DFT results

Calculations on the reaction MoO2(acac)2 → C10H13MoO6* + H* (by C-H scission; MoO2(acac)2 = bis(acetylacetonato)dioxomolybdenum) at a full inhibitor layer of aniline (bound by aniline → C6H6N* + ½ H2; 2.7 per nm²) on bare W(110) slab (lateral cell area 1.48 nm², under 10 Pa of gas) with transition-state theory on optB88-vdW//r²SCAN+rVV10 (remark: not checked against measurements; with estimated vibrations) yield a log10[k(250 °C)/s⁻¹] for the adsorbed precursor state reacting of -7.0.
Calculations on the reaction Hf(NMe2)4 → HfC8H24N4(H)* (in which the surface's O-H bond parts, with what it took from the surface in brackets; Hf(NMe2)4 = tetrakis(dimethylamido)hafnium) at a full inhibitor layer of FC6H4NH2 (bound by FC6H4NH2 + OH* → C6H5NF* + H2O; 3.3 per nm²) on a-HfO2 with an OH site density of 6.7 sites/nm² (surface cell area 1.19 nm²) with rev-vdW-DF2//r²SCAN+rVV10 (remark: not checked against measurements; one patch of a glass that a learned potential made) yield a ΔETS (vs. separated reactants) of -0.17 eV, a ΔE‡ (from the adsorbed state) of 0.57 eV and a final-state energy with products adsorbed, relative to reactants at infinite separation of -0.71 eV.
Calculations on tricarbonyl(1,3-cyclohexadiene)ruthenium adsorbed on a full inhibitor layer of pyridine (bound by pyridine → C5H4N* + ½ H2; 4.7 per nm²), less one molecule per cell, on bare Cu(111) slab (surface cell area 1.48 nm²) with r²SCAN+rVV10 yield a nearest-neighbor distance from the molecule's O to inhibitor H of 2.42 Å, a precursor Ru height above the top non-hydrogen atom of the undisturbed layer of 2.0 Å and an adsorbate net charge from Bader analysis of -0.03 e.
With transition-state theory on optB88-vdW//r²SCAN+rVV10, we obtain for the reaction O-H* + Si(nPr)(OMe)3 → O-Si(nPr)(OMe)2* + MeOH (Si(nPr)(OMe)3 = trimethoxy(propyl)silane) on β-Si3N4(0001) surface with OH and NH densities of 6.0 and 6.0 nm⁻², respectively (lateral cell area 1.50 nm², under 10 Pa of gas) (remark: r2SCAN+rVV10 missed its lab check on sticking probabilities; a lower path may exist; the slab has a lower form) an Arrhenius activation energy of the reaction from the adsorbed state at 250 °C of 1.16 eV, a log10[k(250 °C)/s⁻¹] for the adsorbed precursor state reacting of 0.5, a base-10 logarithm of the reverse rate coefficient in s⁻¹ at 250 °C of 2.0 and a log10 of the probability of reaction per gas-surface collision at 250 °C of -8.2.
With r²SCAN+rVV10, we obtain for MoF6 adsorbed on Si-OH/Ge-H-terminated Si0.5Ge0.5(100), every dimer having OH on its Si and H on its Ge, on alternate sides of the row (surface cell area 1.22 nm²) (remark: an electron probably moves on adsorption; one random arrangement of the alloy) an adsorption-induced dipole moment per cell, positive if its positive end points away from the surface of -1.08 e Å, a zero-point energy (ZPE) contribution to the adsorption energy of 0.00 eV and a molar entropy of adsorption (harmonic) at 250 °C and 1 bar of -148 J/(mol K).
With optB88-vdW//r²SCAN+rVV10, we obtain for tricarbonyl(trimethylenemethane)ruthenium adsorbed on a full inhibitor layer of pentanenitrile (bound by BuCN → C5H8N* + ½ H2; 2.8 per nm²), less one molecule per cell, on clean TiN(100) (surface cell area 1.78 nm²) (remark: not checked against measurements) a molecular E_ads, negative for exothermic adsorption of -1.26 eV.
With transition-state theory on r²SCAN+rVV10, we obtain for tricarbonyl(2,3-dimethylbutadiene)ruthenium adsorbed on OH-terminated wurtzite ZnO(0001) with a bridging hydroxyl density of 5.6 nm⁻² (surface cell area 1.08 nm²) (remark: not checked against measurements; a lower, reacted state exists; the polar slab has an unscreened field) an Arrhenius Ea for molecular desorption at 250 °C of 0.74 eV, a base-10 logarithm of the Arrhenius A factor for non-dissociative desorption in s⁻¹ at 250 °C of 17.9, a log10 k_des (k_des in s⁻¹) for desorption of the intact molecule at 150 °C of 9.0, a log10 k_des (k_des in s⁻¹) for desorption of the intact molecule at 250 °C of 10.8, a log10 k_des (k_des in s⁻¹) for desorption of the intact molecule at 350 °C of 11.9 and a log10 k_des (k_des in s⁻¹) for desorption of the intact molecule at 450 °C of 12.7.
Calculations on hydridodimethylaluminium adsorbed on bare Ru(0001) slab (lateral cell area 1.01 nm², under 10 Pa of gas) with transition-state theory on r²SCAN+rVV10 yield a lg θeq for molecular adsorption at 250 °C, with no reactions considered of 0.0.
Calculations on the reaction O-H* + AsH3 → O-AsH2* + H2 (with that O pulled off the surface in the product's settled form, so that the unit has no bond to the surface) on a-Al2O3 with an OH site density of 7.2 sites/nm² (surface cell area 1.11 nm²) with optB88-vdW//r²SCAN+rVV10 (remark: not checked against measurements; a product has no bond to the surface, and might desorb; includes a surface proton's move; one patch of a glass that a learned potential made; the slab has a lower form) yield a final-state energy with products adsorbed, relative to reactants at infinite separation of 0.15 eV, a reaction energy from the separated reactants to the separated products of 0.29 eV, an annealed-surface reaction energy, separated reactants to separated products of -0.07 eV and a ΔE_des (gaseous product) of 0.14 eV.
With transition-state theory on optB88-vdW//r²SCAN+rVV10, we obtain for the reaction Si(nPr)(OMe)3 → Si(nPr)(OMe)2* + OMe* (Si(nPr)(OMe)3 = trimethoxy(propyl)silane) on bare Co(0001) slab (lateral cell area 1.47 nm², under 10 Pa of gas) (remark: r2SCAN+rVV10 missed its lab check on sticking probabilities; a higher saddle may lie on the way; a lower path may exist) a log10[k(250 °C)/s⁻¹] for the adsorbed precursor state reacting of 3.0.
With transition-state theory on HSE06-D3(BJ)//r²SCAN+rVV10, we obtain for tricarbonyl(trimethylenemethane)ruthenium adsorbed on a full inhibitor layer of bis(dimethylamino)dimethylsilane (bound by SiMe2(NMe2)2 + H* → SiC4H12N* + C2H7N; 2.0 per nm²) on amorphous MoO3 with 4.1 OH per nm² (a model of molybdenum's native oxide) (1.46 nm² cell) (remark: not checked against measurements; one patch of a glass that a learned potential made; with estimated vibrations) a log10 k_des (k_des in s⁻¹) for desorption of the intact molecule at 150 °C of 12.4.
With r²SCAN+rVV10, we obtain for HfCl4 adsorbed on a full inhibitor layer of aniline (bound by aniline + OH* → C6H6N* + H2O; 3.3 per nm²) on hydroxylated (0001) surface of hexagonal La2O3 with 10.0 OH groups per nm² (surface cell area 1.20 nm²) (remark: the slab has a lower form; the surface has many forms, and lower ones may exist) a nearest-neighbor distance from the molecule's Hf to inhibitor C of 2.54 Å, a precursor Hf height above the top non-hydrogen atom of the undisturbed layer of -0.7 Å and an adsorbate net charge from Bader analysis of -0.26 e.
Calculations on the reaction Hf(NEtMe)4 → Hf(NEtMe)3* + NEtMe* (with further changes of bonds; Hf(NEtMe)4 = tetrakis(ethylmethylamido)hafnium) on bare NiSi(010), in the setting Pnma, whose b is the shortest axis (2.26 nm² cell) with r²SCAN+rVV10 (remark: this method missed its lab check on barriers; other bonds change too; the saddle may be that of another motion; the slab has a lower form) yield a ΔE‡ (from the adsorbed state) of 1.14 eV and a ΔETS (vs. separated reactants) of -2.07 eV.
With transition-state theory on rev-vdW-DF2//r²SCAN+rVV10, we obtain for MoO2Cl2 adsorbed on a full inhibitor layer of 3-hexyne (bound by hexyne + H* → C6H11*; 2.7 per nm²), less one molecule per cell, on native oxide of tungsten, modeled as amorphous WO3 with 4.1 OH per nm² (lateral cell area 1.46 nm², under 10 Pa of gas) (remark: not checked against measurements; one patch of a glass that a learned potential made; with estimated vibrations) a lg θeq for molecular adsorption at 400 °C, with no reactions considered of -10.0.
With transition-state theory on rev-vdW-DF2//r²SCAN+rVV10, we obtain for the reaction Hf(NMe2)4 → C8H23HfN4* + H* (by C-H scission; Hf(NMe2)4 = tetrakis(dimethylamido)hafnium) at a full inhibitor layer of aniline (bound by aniline → C6H6N* + H*; 3.6 per nm²), less one molecule per cell, on bare CoSi2(111), ending in a Si-Co-Si trilayer (1.10 nm² cell, gas at 10 Pa) (remark: not checked against measurements; an unconfirmed saddle; assumes that the H is carried off; with estimated vibrations) a log10 of the site-normalized net reaction rate in s⁻¹ at 150 °C, with competing channels neglected of -11.3, a log10 of the site-normalized net reaction rate in s⁻¹ at 250 °C, with competing channels neglected of -10.8 and a log10 of the site-normalized net reaction rate in s⁻¹ at 350 °C, with competing channels neglected of -10.5.
Calculations on the reaction O-[C3H9Si]* + TiI4 → O-TiI3* + [C3H9Si]I at a full inhibitor layer of (dimethylamino)trimethylsilane (bound by SiMe3(NMe2) + H* → SiC3H9* + C2H7N; 2.8 per nm²) on a-SiO2 with an OH site density of 4.1 sites/nm² (lateral cell area 1.45 nm², under 10 Pa of gas) with transition-state theory on r²SCAN+rVV10 (remark: not checked against measurements; one patch of a glass that a learned potential made; the slab has a lower form; with estimated vibrations) yield a log₁₀ of the Arrhenius prefactor for the surface reaction starting from the adsorbed state, in s⁻¹, at 400 °C of 11.7 and a log10[k(400 °C)/s⁻¹] for the adsorbed precursor state reacting of -6.2.
With transition-state theory on rev-vdW-DF2//r²SCAN+rVV10 (no better than guessing on published processes), we obtain for the initial uptake of tris(acetylacetonato)ruthenium with no inhibitor on bare cubic TaN(100), distorted versus amorphous Si3N4 with 4.3 NH2 and 4.3 NH per nm² (gas-phase precursor at a pressure of 10 Pa) (remark: this method missed its lab check on sticking probabilities; first steps on ideal surfaces, not a film's selectivity; one patch of a glass that a learned potential made; the slab has a lower form; this approach missed its lab check on selectivity; uptake on TaN(100) may be too high) a log10 of the uptake rate ratio, TaN(100) versus Si3N4, 150 °C of 16, a log10 of the uptake rate ratio, TaN(100) versus Si3N4, 250 °C of 14.4 and a log10 of the uptake rate ratio, TaN(100) versus Si3N4, 350 °C of 13.3.
Calculations on the reaction Ge-H* + RuO4 → Ge-(RuO4·H)* on H-terminated Ge(100)-(2×1), one H per surface dimer atom (lateral cell area 1.28 nm², under 10 Pa of gas) with transition-state theory on r²SCAN+rVV10 (remark: this method missed its lab check on sticking probabilities; a lower path may exist; an electron probably moves on adsorption; the path was followed in a higher electronic state) yield an Arrhenius activation energy of the reaction from the adsorbed state at 250 °C of 0.15 eV, a log₁₀ of the Arrhenius prefactor for the surface reaction starting from the adsorbed state, in s⁻¹, at 250 °C of 12.6 and a log10[k(250 °C)/s⁻¹] for the adsorbed precursor state reacting of 11.1.
With rev-vdW-DF2//r²SCAN+rVV10, we obtain for the reaction AlMe2(OiPr) → C5H12AlO* + H* (by C-H scission; AlMe2(OiPr) = isopropoxodimethylaluminium) on amorphous RuO2 film on Ru(0001) bearing 3.8 OH/nm² (model of the native oxide on Ru) (surface cell area 1.57 nm²) (remark: r2SCAN+rVV10 missed its lab check on barriers; a structure isn't fully relaxed; its electronic state is in doubt; one patch of a glass that a learned potential made; other bonds change too; the reference surface relaxed to a lower form) a ΔETS (vs. separated reactants) of -0.70 eV.
With rev-vdW-DF2//r²SCAN+rVV10, we obtain for the reaction aniline → C6H6N* + H* (by C-H scission, on the surface's metal atoms) on bare cubic TaN(100), distorted (1.54 nm² cell) (remark: r2SCAN+rVV10 missed its lab check on barriers; a structure isn't fully relaxed; its electronic state is in doubt; the ideal slab's distortion is peculiar to this cell) a ΔE‡ (from the adsorbed state) of 1.33 eV and a ΔETS (vs. separated reactants) of -0.80 eV.